First-principles data

According to r²SCAN, the (10-11) face of Sn4As3 (space group R-3m, No. 166) (d_slab = 7.0 Å) (remark: doubtful) has a mean density of states in a window of roughly ±0.2 eV centred on EF of 0.264 states/eV per atom.